Calculated properties

DFT-PBEsol gives KTlI₂ (P3̄m1, trigonal) a lowest zone-center optical phonon frequency (negative if imaginary) of 41.21 1/cm, a mean high-frequency relative permittivity of 4.157 and a n_avg (long-wavelength limit, mean over directions) of 2.039.
DFT-PBEsol predicts that BaHg₂As₂ (I4/mmm, tetragonal) (uniaxially strained by +2.4% along [110], zero transverse strain) has a density of states within about 0.2 eV of the Fermi energy of 0.401 states/eV per atom, a strain energy of 2.642 meV atom⁻¹ and a uniaxial stress (tension positive) of 1.427 GPa.
DFT-PBEsol gives Hf₂WVO₈ (C2/m, monoclinic) (remark: doubtful: it includes the strain energy of another functional's geometry) an E_f of -2.89 eV/atom.
DFT-PBEsol gives IrNiGeSi (Pmc2₁, orthorhombic) a density of states within about 0.2 eV of the Fermi energy of 0.320 states/eV per atom.
DFT (LDA) gives ordered GaP₀.₇₅As₀.₂₅ (Amm2, orthorhombic) (remark: without LO-TO splitting) a highest Γ-point phonon frequency of 363 1/cm.
DFT-PBEsol predicts that SrHfO3 (P63/mmc) has an atomic volume of 14.4 A^3/atom.
GW (G₀W₀@PBE) gives InAlPAs (P3m1, trigonal) ((0001) in-plane biaxial strain of -1%) a calculated lowest direct band-gap energy E_dir of 1.980 eV.
rev-vdW-DF2 predicts that Na₃BN₂ (P2₁/c, monoclinic) (+1.6% biaxial strain parallel to (100), zero out-of-plane strain) has a calculated band gap of 1.57 eV.
GW (G₀W₀@PBE) predicts that wurtzite AlAs has a calculated band gap of 2.39 eV. Measurements on AlAs (F-43m) find a band gap of 2.16 eV (approximate).
PET-MAD-S 1.6 (machine-learned potential) gives TaNbO₅ (Pmn2₁, orthorhombic) ((001) in-plane biaxial strain of +0.8%) a strain energy of 1.355 meV atom⁻¹ and a mean in-plane normal stress in the tension-positive convention of 1.894 GPa.
PET-OMat-S (machine-learned potential) predicts that TiPtAl₂ (Fm3̄m, cubic) (in the TiNiAl₂ lattice) has a Hill-averaged shear modulus G_H of 59.00 GPa, a VRH Young's modulus of 160.1 GPa, an elastic stiffness constant C11 of 241.0 GPa, an elastic stiffness constant C12 of 159.2 GPa, an elastic stiffness constant C44 of 75.42 GPa and a Poisson's ratio (Hill) of 0.357.
DFT-PBE gives KScHf2O6 (Pmm2) (remark: doubtful: it includes the strain energy of another functional's geometry) an E_f of -3.03 eV/atom.
DFT-PBEsol gives LiInPb₂O₆ (Pmm2, orthorhombic) an atomic volume of 15.0 A^3/atom.
DFT-PBE predicts that Ru₃Ni (P6̄m2, hexagonal) ((0001) in-plane biaxial strain of +3%) has a unit-cell parameter a of 2.778 Å, a unit cell dimension c of 8.230 Å, a volumetric mass density of 10.93 g/cc, a nearest-neighbor distance averaged over all atoms of 2.600 Å, a minimum first-shell distance around Ni of 2.591 Å and a largest Ni–ligand distance in the first coordination shell of 2.778 Å.
DFT (LDA) predicts that Fe₃CoPdNi (P4mm, tetragonal) has a net magnetization of 1.76 μ_B/atom.
PET-OMat-S (machine-learned potential) gives SmCa (P4/mmm) an atomic volume of 36.7 A^3/atom.